Calculated properties

[HSE06] Te-doped tetragonal HfO2 (P42/nmc) with 6.25% of the cation sites substituted, zero pressure, one Hf30Te2O64 SQS (remark: not checked against measurements; the tetragonal cell is distorted, and is tetragonal only on average): min(apc, bpc, cpc) = 5.090 Å, intermediate pseudocubic lattice parameter = 5.100 Å, long-axis lattice parameter of the pseudocubic cell = 5.215 Å
[r2SCAN] a-InGaZnO (In:Ga:Zn = 4:1:1), H atom (of a hydroxyl; nearest O at 1.015 and 1.57 Å; its O has Zn at 2.05 Å (which has 4 O), In at 2.16 Å (6 O), In at 2.16 Å (6 O)) at interstitial H (charge +1; as a hydroxyl; nearest metals Zn at 2.2 Å, Zn at 2.3 Å, In at 2.7 Å, In at 2.7 Å and In at 2.8 Å) (remark: such values missed their lab check, which had only other elements; a learned potential made the glass; includes a lasting rearrangement of the glass): electric quadrupole coupling constant C_Q of the ²H nucleus = 0.161 MHz, asymmetry ηQ of the quadrupole coupling tensor = 0.05
[r2SCAN with semicore states] amorphous In-Zn-O with In:Zn = 1:1, Zn atom (bonded to 4 O at 1.92 to 2.03 Å) (the lower in coupling of 2 such), quenched structure 3, no defects (remark: such values missed their lab check; a learned potential made the glass): zinc-67 quadrupolar coupling C_Q = -13.2 MHz
[r2SCAN+rVV10] Mg-substituted wurtzite ZnO (25% of all cation sites) with substitution limited to every second c-plane cation layer, Zn36Mg12O48 periodic cell, no epitaxial constraint, relaxed lattice: V per cation = 23.42 Å^3, axial ratio = 1.595, ⟨u⟩ = 0.3826
[transition-state theory on RPBE//r2SCAN+rVV10] InP(100)-(2×2), ending in P dimers with one H each, etch step *In + *PH2 + HF(g) → *In-F + PH3(g) (HF turning PH2 into PH3; once the site has reacted with 1 HF), lateral cell area of 1.39 nm² (remark: not checked against measurements; a spin crossing wasn't calculated; the products lie above the transition state): log10 of the rate of passing over the activation barrier in s⁻¹ per available site, gas reactant at 1 Torr, 25 °C = -2.1, log10 of the rate of passing over the activation barrier in s⁻¹ per available site, gas reactant at 1 Torr, 250 °C = -0.2, log10 of the rate of passing over the activation barrier in s⁻¹ per available site, gas reactant at 1 Torr, 600 °C = 0.9, log10 k_ads→TS (s⁻¹) at 25 °C, adsorbed state as reactant = 5.1
[HSE06-D3(BJ)//r2SCAN+rVV10 with a CCSD(T) cluster correction] (101) surface of α-cristobalite SiO2 with 4.9 fluorine atoms per square nanometer, etch step (*O)3SiF + H(g) → (*O)2SiHF + *O• (H• breaking the Si-O back bond, from the Si side), periodic slab with a lateral area of 1.63 nm² (remark: not checked against measurements): E_ads of the reactant (negative if bound) = -0.01 eV, ΔE (separated reactants → product) = 2.01 eV
[harmonic transition-state theory on rev-vdW-DF2] SiHI2(a) → SiI2(a) + H(a) on the Si-terminated (10-12) face of TaSi2 (remark: this method missed its lab check on barriers): log10 of the forward rate coefficient in s⁻¹ at 200 °C = 11.0, log10 of the forward rate coefficient in s⁻¹ at 300 °C = 11.3, log10 of the forward rate coefficient in s⁻¹ at 400 °C = 11.6, lg(k_rev/s⁻¹) at 300 °C, site-normalised, unit coverages = 10.2
[r2SCAN with HSE06 band edges] wurtzite GaN [P63mc], vanadium (V, which isn't a vacancy) on Ga's site, with the pure elements as reservoirs (remark: not checked against measurements): formation energy for EF in the middle of the band gap = -0.42 eV, preferred defect charge q with the electron chemical potential at mid-gap = 1 e
[rev-vdW-DF2//r2SCAN+rVV10] bare Ru(0001), tricarbonyl(trimethylenemethane)ruthenium adsorbed on a full inhibitor layer of 3-hexyne (bound by hexyne → C6H9* + ½ H2; 3.2 per nm²), 1.57 nm² cell (remark: not checked against measurements): energy of molecular adsorption, with negative values meaning bound = -0.34 eV
[optB88-vdW//rev-vdW-DF2] cyclopentadiene adsorbed on Al/Rh-terminated RhAl(110) (remark: the same calculation in rev-vdW-DF2 missed its lab check on binding energies): ΔG of adsorption at 200 °C and a pressure of 10 Pa, harmonic adsorbate model = -0.12 eV, ΔG of adsorption at 300 °C and a pressure of 10 Pa, harmonic adsorbate model = 0.16 eV, ΔG of adsorption at 400 °C and a pressure of 10 Pa, harmonic adsorbate model = 0.44 eV
[PBE0-D3(BJ)//ωB97X-D3(BJ)] electron-induced fragmentation of a free Rh(SiH3) molecule into a singly charged rhodium cation, neutral SiH3 and 2 outgoing electrons (remark: not checked against measurements; an atom's spin-orbit lowering may be too small): Eth (thermochemical, 0 K) = 10.31 eV
[detailed balance with unit sticking on r2SCAN+rVV10//rev-vdW-DF2] CH4 adsorbed on Si/Ti-terminated C54-TiSi2(131) (axes a < b < c) (remark: the same calculation in rev-vdW-DF2 missed its lab check on binding energies): log10 of the thermal desorption rate constant k_des in s⁻¹ at 200 °C = 9.2, log10 of the thermal desorption rate constant k_des in s⁻¹ at 300 °C = 10.0, log10 of the thermal desorption rate constant k_des in s⁻¹ at 400 °C = 10.5